Simulation summary

r2SCAN+rVV10 gives a surface Al atom (bonded to 9 Al, and to Pt of the adsorbate; 0.2 Å above the adsorbate-free surface's top heavy atom) beside reacted Pt(MeCp)Me3 (split into C3H9Pt (on Al) and C6H7 (on Al)) on clean (111) surface of aluminum (coverage 0.91 per nm²) (remark: other products may be lower) a shortest Al–Al bond length of 2.82 Å, a longest Al–Al bond length of 2.99 Å and a bond length between surface Al and adsorbate Pt of 2.56 Å.